DFT results

Crystal; Symmetry; System; Theory; Remark; Substitution energy E_sub [eV]
ordered Sn0.5Si0.5O2; C2221, orthorhombic; oxygen-site phosphorus (P_O) (site 1 of 2), on 1 of 16 sublattice sites; PBEsol; doubtful: it includes the strain energy of another functional's geometry; 4.76